First-principles data

## dicalcium cuprate (Ca2CuO3) in No. 71
vdW-DF2, Reuss's bound, as under hydrostatic pressure results
bulk modulus: 102 GPa